Computed values

| Compound | Symmetry | System | Functional | Remark | a<sub>iso</sub>(²⁷Al) [MHz] | ²⁷Al dipolar hyperfine coupling b (A<sub>∥</sub> = a<sub>iso</sub> + 2b) [MHz] |
|---|---|---|---|---|---|---|
| wurtzite AlN | P63mc | B on Al's site next to Ge on Al's site, charge 0, spin 1/2, about C1 symmetry, nucleus: Al with 4 N at 1.85 to 1.90 Å, 3.24 Å from the atom with the most spin | DD-PBE0 on HSE06 geometries | this charge is never the stable one; the isotropic part lacks core polarization | 38.4 | 2.79 |
| alpha-Al2O3 | R-3c | Na on Al's site, charge +1, spin 3/2, about C3 symmetry, nucleus: Al with 6 O at 1.85 to 1.97 Å, 2.92 Å from the atom with the most spin, mean of 3 alike | DD-PBE0 on HSE06 geometries | the ground state is unsure; the isotropic part lacks core polarization | -2.38 | 0.27 |